DFT results

[optB88-vdW//r2SCAN+rVV10] H-capped silicon (100)-(2×1) surface, one H on each atom of the dimers, reaction Si-H* + TiBr4 → Si-TiBr3* + HBr, simulation cell cross-section 1.18 nm² (remark: r2SCAN+rVV10 missed its lab check on barriers): activation barrier relative to the adsorbed state = 1.63 eV, saddle-point energy relative to the isolated reactants = 1.10 eV
[rev-vdW-DF2//r2SCAN+rVV10] amorphous SiO2 with 4.1 OH per nm², carrying the product of O-H* + Ru(EtCp)(dmpd) → O-Ru(EtCp)* + Hdmpd, reaction Ru(EtCp)* + H2 → RuH* + EtCpH, 1.45 nm² cell (remark: not checked against measurements; one patch of a glass that a learned potential made; the precursor's own reaction is doubtful; the reference surface isn't in its lowest form; the reference surface relaxed to a lower form; the saddle may be that of another motion; the slab has a lower form): activation barrier relative to the adsorbed state = 1.35 eV, saddle-point energy relative to the isolated reactants = 1.01 eV
[r2SCAN+rVV10] otherwise H-terminated Si0.5Ge0.5(001)-(2×1), reaction Cl* + H* → HCl(g) (recombinative desorption) at the two atoms of one dimer (Si-Cl and Si-H), periodic surface cell, 2.46 nm² (remark: this method missed its lab check on barriers; no saddle was found; one random arrangement of the alloy): energy barrier = 3.02 eV
[ωB97M-V//r2SCAN+rVV10] a-Si3N4 with an areal density of 4.3 per nm² for NH2 and 4.3 per nm² for NH, reaction NH2* + OctPO3H2 → C8H18O3P* + NH3 (OctPO3H2 = octylphosphonic acid), simulation cell cross-section 2.33 nm² (remark: r2SCAN+rVV10 missed its lab check on barriers; its edge-sharing tetrahedra may be unusually reactive; one patch of a glass that a learned potential made; the slab has a lower form): activation barrier relative to the adsorbed state = 0.52 eV, saddle-point energy relative to the isolated reactants = -1.29 eV